Simulation summary

PBE+SOC gives a sheet of WMoTe2S2 (+4.8% biaxial strain in its plane) a work function Φ of 5.03 eV. LDA predicts that Sc<sub>2</sub>InN<sub>3</sub> [C2/m] has a computed lowest direct band-gap energy E<sub>dir</sub> of 1.222 eV. PBE predicts that Na2YAuF6 (sodium yttrium gold fluoride) [Fm-3m, cubic] has a m<sub>h</sub>* (harmonic average over directions) of 2.264 m_e. r²SCAN gives Al<sub>2</sub>NP [P3m1] ((0001)-plane biaxial strain: -3%) a strain-induced change in total energy of 23.38 meV/atom and a mean in-plane normal stress in the tension-positive convention of -8.654 GPa. SevenNet-0 (machine-learned potential) predicts that InAlSb<sub>2</sub> [P3m1] (ε<sub>biax</sub> = +2.4% in the (0001) plane, all other strains zero) has a frequency of the lowest Γ-point optical mode (negative values denote imaginary frequencies) of 46.41 cm⁻¹. PBE+D3(BJ) predicts that Cd<sub>2</sub>ZnCl<sub>6</sub> [P-3m1] (uniaxial [11-20] strain of +4.5%) has a computed bandgap energy of 3.47 eV. PW91 predicts that MnFe<sub>3</sub> [Pmm2] ((010)-plane biaxial strain: -1.6%) has an electronic DOS in a window of about ±0.2 eV centered on the Fermi energy of 1.103 states/eV per atom, an avg. Fermi velocity v<sub>F</sub> of 3.159 10⁵ m/s, a strain-induced change in total energy of 13.18 meV/atom and a mean in-plane normal stress in the tension-positive convention of -11.87 GPa. PET-OMAD-S (machine-learned potential) gives YRh3C [Pm-3m] (+3% uniaxial strain along [111], other dimensions held) a strain-induced change in total energy of 11.32 meV/atom and a uniaxial normal stress (compression negative) of 8.368 GPa. revTPSS predicts that Cd<sub>2</sub>SSe [P3m1] has a cell volume per atom of 27.4 Å3/atom. PET-MAD-S 1.6 (machine-learned potential) gives CuYS<sub>2</sub> [I-42d] a C44 of 10.26 GPa, a Hill-averaged Poisson ratio of 0.443, a polycrystalline longitudinal sound velocity of 4.461 km/s, a polycrystalline shear wave velocity of 1.430 km/s and a Debye temperature from elastic constants of 170.2 K. PBE predicts that LiRuZn<sub>2</sub> [Fm-3m] has a density ρ of 7.245 g/cm³, a mean NN distance of 2.610 angstrom, a unit-cell parameter a of 6.027 angstrom and a mean Zn-site bond distance (CN = 8) of 2.610 angstrom. r²SCAN gives BaMnSb<sub>2</sub> [I4/mmm] (uniaxial [110] strain of -1.5%) a mean strain normal to the load axis of 0.416 %. vdW-DF predicts that Y<sub>4</sub>MgZnSe<sub>8</sub> [F-43m] (2 GPa) has an average electron effective mass of 0.25 m_e. revPBE+D3 gives ZnSnF6 [Pm] (+1% biaxial strain in the (100) plane) an average electron effective mass of 0.49 m_e. PBE predicts that Cd<sub>4</sub>Zn<sub>2</sub>Se<sub>3</sub>Te<sub>3</sub> [Cm] has an average electron effective mass of 0.06 m_e. PBEsol gives Ni<sub>2</sub>In<sub>2</sub>Bi [P3m1] a cell volume per atom of 19.1 Å3/atom. PBE+D3(BJ) predicts that W<sub>4</sub>S<sub>3</sub>Se<sub>5</sub> [P3m1] ((0001)-plane biaxial strain: -1%) has a cell volume per atom of 18.6 Å3/atom. PBE predicts that CuRhP [P-62m] has an electronic DOS in a window of about ±0.2 eV centered on the Fermi energy of 0.681 states/eV per atom. As measured, NbN (phase not stated) has a formation enthalpy of -59 kcal/mol (298 K). PBE gives anti-NiAs-type niobium(III) nitride a heat of formation of -1.36 eV atom⁻¹. PBE gives PrFeTl [Pnma] a cell volume per atom of 23.9 Å3/atom. PBEsol predicts that AgCu2Al3O6 [C2/m] has a m<sub>h</sub>* (harmonic average over directions) of 1.418 m_e. WC predicts that cubic caesium lead fluoride (ε<sub>biax</sub> = +2% in the (001) plane, all other strains zero) (remark: without LO-TO splitting) has a maximum zone-center phonon frequency (no LO-TO splitting) of 188 cm⁻¹. vdW-DF-cx gives InAlP<sub>2</sub> [R3m] ((0001)-plane biaxial strain: -1%) an average electron effective mass of 0.36 m_e. PBEsol gives Ba<sub>2</sub>ZrSnO<sub>6</sub> [P4/mmm] a density ρ of 6.691 g/cm³, a mean NN distance of 2.247 angstrom, a unit-cell parameter a of 5.870 angstrom, a c-axis length of 4.182 angstrom and a mean Ba-site bond distance (CN = 12) of 2.942 angstrom.